Computed values

beta-Si3N4, B(Si)–Ti(Si) pair, charge state -1; r²SCAN; Q_Si (Bader, single atom at r = 3.1 Å from the defect centre): 3.08 e; Q_Si (Bader, single atom at r = 3.2 Å from the defect centre): 3.08 e; 2-atom average of the Si net atomic charge (Bader) at 3.4 Å from the defect center: 3.09 e; Q_N (Bader, single atom at r = 3.6 Å from the defect centre): -2.32 e; 2-atom average of the Si net atomic charge (Bader) at 4.2 Å from the defect center: 3.08 e
p(2×2) asymmetric-dimer reconstruction of clean Si(100), surface Si atom (bonded to 3 Si, and to O of the adsorbate; 0.4 Å below the adsorbate-free surface's top heavy atom; one of 2 alike) beside intact adsorbed MoO2Cl2, adsorbate coverage of 0.85 per nm²; r2SCAN on r2SCAN+rVV10 geometries (remark: at best metastable, as a reacted form is lower); net Bader charge of the silicon atom in the ground state: 0.58 e; Si Bader charge (core-hole state, incl. hole charge): -0.28 e; full span of initial-state Si 2p3/2 XPS shifts within the set of like atoms (highest − lowest): 0.21 eV
amorphous Si2N2O with 1.7 NH2, 3.4 OH and 3.4 NH per nm², surface Si atom (bonded to O and 2 N, and to O of the adsorbate; 1.9 Å below the adsorbate-free surface's top heavy atom) beside adsorbed atomic O, coverage 0.85 per nm²; r2SCAN on r2SCAN+rVV10 geometries (remark: one small patch, and a learned potential made the glass; the surface is metastable, as it has a lower form; a bond of the surface opens); net Bader charge of the silicon atom in the ground state: 3.14 e; Si Bader charge (core-hole state, incl. hole charge): 3.23 e
bare Co(0001) surface, Si atom (in SiH; bonded to H, and to 3 Co of the surface) of the adsorbed product of the step SiH2* → SiH* + H* (earlier: SiH4 dissociates at its bond to H, then the fragment gives H to the face), adsorbate coverage of 1.19 per nm²; r2SCAN on r2SCAN+rVV10 geometries (remark: the product may have lower forms); net Bader charge of the silicon atom in the ground state: 1.05 e; Si Bader charge (core-hole state, incl. hole charge): 0.04 e; gain in QTAIM electron population of the adsorbate due to the core hole (exaggerates the charge transfer): 1.67
B4 ZnO, Ag(Zn)–Si(Zn) pair, charge +1, atom: Si with 4 O at 1.63 to 1.67 Å, part of the defect; r²SCAN; net Bader charge on Si in the ground state: 3.19 e